| Formula | Space group | Theory | Mean Bader charge (Ba) [e] | Mean Bader charge (Rh) [e] | Mean Bader charge (F) [e] |
|---|---|---|---|---|---|
| BaRhF6 | R-3 | r²SCAN | 1.79 | 2.01 | -0.63 |